Compound	Space group	Method	Result
PdSeS	P2₁2₁2₁	r2SCAN+rVV10	nearest-neighbour bond length d(Se–S) 2.25 Å; nearest-neighbour bond length d(Pd–S) 2.34 Å
Y6C3TeS2	C2/m	r2SCAN	nearest-neighbour bond length d(Y–C) 2.46 Å; nearest-neighbour bond length d(Y–S) 2.84 Å; nearest-neighbour bond length d(Y–Te) 2.99 Å
Sr2CaAs2	Ibam	r2SCAN+rVV10	nearest-neighbour bond length d(Ca–As) 2.90 Å; nearest-neighbour bond length d(Sr–As) 3.07 Å
TaScC₂	R3̄m	r2SCAN	nearest-neighbour bond length d(Ta–C) 2.22 Å; nearest-neighbour bond length d(Sc–C) 2.32 Å
SnTi₆Sb	Pm3̄	r2SCAN	closest Ti–Ti contact distance 2.61 Å; nearest-neighbour bond length d(Ti–Sn) 2.93 Å; nearest-neighbour bond length d(Ti–Sb) 2.94 Å
Nb₃UO₁₀	Fddd	r2SCAN+U	nearest-neighbour bond length d(Nb–O) 1.83 Å; nearest-neighbour bond length d(U–O) 1.87 Å
InEuCl₃	Cmcm	r2SCAN+rVV10	nearest-neighbour bond length d(Eu–Cl) 2.83 Å; nearest-neighbour bond length d(In–Cl) 3.06 Å
ZnCdCsCl₅	C2/c	r2SCAN+rVV10	nearest-neighbour bond length d(Zn–Cl) 2.27 Å; nearest-neighbour bond length d(Cd–Cl) 2.49 Å; nearest-neighbour bond length d(Cs–Cl) 3.32 Å
PdRh₄Fe₅	P4/mmm	r2SCAN	nearest-neighbour bond length d(Fe–Rh) 2.58 Å; nearest-neighbour bond length d(Fe–Pd) 2.63 Å
ZnAu₅Mg	P4/mmm	r2SCAN	nearest-neighbour bond length d(Au–Zn) 2.61 Å; closest Au–Au contact distance 2.89 Å; nearest-neighbour bond length d(Mg–Au) 2.89 Å
CsNaWF6	P-31c	r2SCAN+U	nearest-neighbour bond length d(W–F) 1.98 Å; nearest-neighbour bond length d(Na–F) 2.32 Å; nearest-neighbour bond length d(Cs–F) 2.99 Å
Zn₉Pd₃La	C2/m	r2SCAN	closest Zn–Zn contact distance 2.56 Å; nearest-neighbour bond length d(Pd–Zn) 2.59 Å; nearest-neighbour bond length d(La–Zn) 3.15 Å